First-principles data

Within optB88-vdW, a (110)-oriented slab of Ti-Nb-V-Ir compound TiNbVIr (about 13 Å thick, with Pt for the outermost Ir) is found to have a work function of 4.7 eV.

A (101̄0)-oriented slab of Fe-Pt compound FePt₂ (about 13 Å thick, with Mn for the outermost Fe) was studied in DFT-HSE06, where its work function equals 4.8 eV.

Within SCAN+rVV10, a free-standing 2D crystal of ordered Hf₀.₅Zr₀.₅Se₀.₅Te₁.₅ (Cm) (2 layers) is found to have a work function of 4.9 eV.

The (100) surface of Sc2Ru3Al (Cmmm) (10.8 Å film) was studied in r2SCAN+SOC, where its work function equals 4.3 eV.

Within DFT-PBEsol, the (100) surface of ZrPt7Si2 (I4/mmm) (7.9 Å film) is found to have a work function of 5.1 eV.

The (001) surface of Ti-Pd-Zn compound Ti₄Pd₄Zn (I4/mmm) (3.8 Å film) was studied in DFT-PBEsol, where its work function equals 4.0 eV.

Within SOGGA, the (110) surface of Ta-Rh-Al compound TaRhAl₂ (P4/mmm) (12.4 Å film) is found to have a work function of 4.5 eV.

Within v2-sregTM, the (110) surface of CrTaC₂ (chromium tantalum carbide) (P4/mmm) (10.8 Å film) (remark: doubtful) is found to have a work function of 4.0 eV.